Simulation summary

[r²SCAN+rVV10] Ti2MnNiGe2 in #11: calculated E_g = 0.00 eV
[DFT (r2SCAN)] CaZn3S4 in I-42m: calculated E_g = 2.76 eV
[hybrid DFT (HSE06)] FeInO3 in #33: calculated E_g = 3.40 eV
[r²SCAN+rVV10] Cu3BeTe4 in #121: calculated E_g = 0.00 eV
[hybrid DFT (HSE06)] Cu2CoSiTe4 in #121: calculated E_g = 1.20 eV
[r²SCAN+rVV10] Li5AsO in #11: calculated E_g = 1.86 eV
[DFT (r2SCAN)] GdMoO5 in #14: calculated E_g = 2.61 eV
[hybrid DFT (HSE06)] hexagonal Y(OH)3 in #176: calculated E_g = 5.59 eV
[r²SCAN+rVV10] Sr3C3I2 in #63: calculated E_g = 1.24 eV
[hybrid DFT (HSE06)] K3AlSb2 in #72: calculated E_g = 1.55 eV
[DD-r²SCANH] CaC2-III in #12: calculated E_g = 4.63 eV
[r²SCAN+rVV10] TiGe2N4 in #148: calculated E_g = 2.34 eV
[DFT (r2SCAN)] InTi4N5 in #87: calculated E_g = 0.00 eV
[PBE0] Li2BaCl4 in #97: calculated E_g = 7.36 eV
[hybrid DFT (HSE06)] Ba8In6O17 in #12: calculated E_g = 1.67 eV
[hybrid DFT (HSE06)] zinc-blende SrO in F-43m: calculated E_g = 3.88 eV; vs experiment: SrO (NaCl type, Fm-3m): band gap = 6.0 eV (approximate)
[hybrid DFT (HSE06)] Na3Si3N5 in #2: calculated E_g = 4.29 eV
[DFT (r2SCAN)] Zr2GeO6 in #2: calculated E_g = 4.57 eV
[hybrid DFT (HSE06)] As7Te7Cl6F in #146: calculated E_g = 1.80 eV
[hybrid DFT (HSE06)] K9Co7O16 in #3: calculated E_g = 2.33 eV
[r²SCAN+rVV10] BeAl2Ge2As4 in #113: calculated E_g = 0.62 eV
[DFT (r2SCAN)] WCuSi in #57: calculated E_g = 0.00 eV
[r²SCAN+U] Ga2Mo4O9 in #147: calculated E_g = 3.14 eV
[DFT (r2SCAN)] Na2LiTi3H3F18 in P1: calculated E_g = 5.01 eV
[hybrid DFT (HSE06)] FeV(BO3)2 in #148: calculated E_g = 2.33 eV
[DFT (r2SCAN)] MgMn2AlGe2 in #129: calculated E_g = 0.00 eV
[hybrid DFT (HSE06)] AgCuFe2Se4 in #82: calculated E_g = 1.38 eV
[DFT (r2SCAN)] Fe3PtAl3Si in R3: calculated E_g = 0.00 eV
[DFT (r2SCAN)] Ag3Sn6As in P4/nmm, no spin: calculated E_g = 0.00 eV
[DFT (r2SCAN)] Ga2HfO5 in #36: calculated E_g = 4.09 eV
[DFT (r2SCAN)] TiNbVAl in #216: calculated E_g = 0.00 eV
[DFT (r2SCAN)] CaMoFe in #11: calculated E_g = 0.00 eV